iridium triantimonide [Im3̄, No. 204], geometry: r2SCAN
functional: r²SCANh
calculated smallest direct gap: 0.75 eV

NaInTe2 [I4/mcm]
functional: vdW-DF-cx
calculated smallest direct gap: 0.69 eV